Calculated properties

SrYNi2Ge4 (space group Amm2) by r²SCAN => modulus of rigidity (G) 48.9 GPa, modulus of elasticity 125 GPa, Poisson's ratio σ 0.27, mass per unit volume 6.53 g cm⁻³, bulk modulus 91.1 GPa, universal elastic anisotropy index 0.22
tetragonal LaRh4In6 (space group #121) by r²SCAN => modulus of rigidity (G) 32.7 GPa, modulus of elasticity 88.6 GPa, Poisson's ratio σ 0.36, mass per unit volume 8.63 g cm⁻³, bulk modulus 103 GPa, universal elastic anisotropy index 0.28